Computed values

G₀W₀@r2SCAN predicts that C15 Mo2Zr has a G0W0 quasiparticle lifetime of electrons 2 eV above the Fermi level of 10.0 fs, an electron inelastic mean free path λ at 2 eV in the G0W0 approximation of 3.2 nm, an electron inelastic mean free path λ at 5 eV in the G0W0 approximation of 0.6 nm, a quasihole lifetime at 2 eV from one-shot GW of 6.3 fs and a hole IMFP at 2 eV (G0W0) of 1.7 nm.